We ran SG4 on PdIn<sub>2</sub>SnBi (P3m1) and found that its cell volume per atom is 25 Å³ per atom.